Simulation summary

We ran GGA-PBEsol on Sb(Hg) in HgBa2CuO4 [P4/mmm] (1 out of 4) (remark: doubtful: it includes the strain energy of another functional's geometry) and found that its substitution energy is -0.37 eV.
When Cd substituting for Na in Na2Au [I4/mcm] (1 in 16) is calculated with MACE-MPA-0 (machine-learned potential), the substitution energy is 0.05 eV.
When ZnSnCTe [R3m] is calculated with MACE-MPA-0 (machine-learned potential), the V/N is 21.6 Å3/atom.
We ran GGA-PBEsol on the Ge2TeSe(11-20) surface [R3m] (slab thickness = 10.1 Å) and found that its average nearest-neighbour interatomic distance is 2.612 Å, its vertical distance between the film's topmost and bottommost nuclei is 8.267 Å and its separation of the closest pair of atoms is 2.426 Å.
When a sheet of HfSnSe2S2 is calculated with GGA-PBE (remark: doubtful: it includes the strain energy of another functional's geometry), the ΔE_mix vs. isostructural 2D HfSnSe4 and 2D HfSnS4 is 3.380 meV atom⁻¹.
We ran GGA-PBEsol on Mg2SnGeO6 [R3] and found that its unit-cell edge length a is 5.131 Å and its unit-cell edge length c is 13.85 Å.
We ran PET-OMat-S+D3(BJ) (machine-learned potential) on BiSb3Se2Te4 [Pm] and found that its ΔH_f is -0.18 eV atom⁻¹.
When RbKNiF6 [F-43m] is calculated with GGA-PBEsol, the mean clamped-ion dielectric constant is 2.373.
We ran GGA-PBEsol on the vacancy-ordered double perovskite cesium hexachlorotellurate(111) surface (slab thickness = 12.1 Å) and found that its VBM depth below vacuum is 6.07 eV.
We ran GGA-PBE on CaSnO2 [P4mm] and found that its theoretical E_g is 1.31 eV.
We ran r²SCAN on Ba3PbTi4O12 [I4mm] (remark: doubtful: it includes the strain energy of another functional's geometry) and found that its formation energy referenced to the P4mm phases of PbTiO3 and BaTiO3 is 3.229 meV atom⁻¹.
We ran revPBE on the orthorhombic zinc germanium nitride(100) surface (slab thickness = 8.3 Å) (remark: doubtful: it includes the strain energy of another functional's geometry) and found that its surface energy σ is 1.52 J/m^2.
When a neutral K vacancy in KPd2O3 [R-3m] (24-atom cell) is calculated with GGA-PBEsol (remark: doubtful), the total spin moment per cell is 0.002 Bohr magnetons and the highest spin magnetic moment among all atomic sites is 0.001 Bohr magnetons.
When a sheet of Bi4O4Cl3Br [Amm2] (2L) is calculated with HSE, the theoretical min. direct gap is 3.502 eV.
When the molybdenum digermanide(100) surface [Pnma] (slab thickness = 12.6 Å) is calculated with GGA-PBE (remark: doubtful: it includes the strain energy of another functional's geometry), the surface energy σ is 1.76 J/m^2.
We ran GGA-PBEsol on the (10-10) surface of Pb2CdS2Se [P-3m1] (10.7 Å film) and found that its average nearest-neighbour interatomic distance is 2.707 Å, its vertical distance between the film's topmost and bottommost nuclei is 9.157 Å and its separation of the closest pair of atoms is 2.532 Å.